Task: estimate the DFT (r2SCAN) result for Fe3Co5NiGe3 in P3m1.
Answer: largest atomic moment 3.14 μB, magnetisation 1.46 T, size of the spin polarisation at Fermi level 44 % and lead of parallel spins over the best other order 4 meV per magnetic atom